DFT results

[HSE] V11Ir (Immm), (001) surface, 12.5 Å film: calculated band gap = 0.0 eV
[GGA-PBEsol] LaAu2Ag2 (No. 139), (100) slab, 8.0 Å thick layer: calculated band gap = 0.0 eV
[HSE] In2Ga3N3As2 (No. 8), (010) slab, 3.6 Å thick layer: calculated band gap = 2.5 eV
[HSE] Ti8AlGa5 (No. 12): calculated band gap = 0.0 eV